Within HSE06 (partly with r²SCAN force constants) + T-matrix and Boltzmann transport, substitutional Au on the Ga site in ZnInGaO₄ (indium gallium zinc oxide) (space group No. 160) (1 × 10²⁰ neutral defects per cm³, ordered configuration, averaged over crystal directions) (remark: the same calculation in r2SCAN missed its lab check; the real, disordered material conducts heat much less well) is found to have a lattice thermal conductivity at 300 K (free paths limited by boundaries to 20 nm) of 4.82 W/(m K), a lattice thermal conductivity at 300 K (free paths limited by boundaries to 100 nm) of 7.59 W/(m K) and a lattice thermal conductivity at 300 K (free paths limited by boundaries to 1000 nm) of 11.9 W/(m K).
Within HSE06 on r²SCAN+rVV10 geometries, antipolar orthorhombic (Pbca) ZrO2 with Y on 6.25% of the cation sites and compensating vacancies on 1.56% of the O sites (stress-free, one quasi-random Zr30Y2O63 cell) (remark: not checked against measurements) is found to have an energy relative to the polar Pca21 phase of -2.7 meV per formula unit.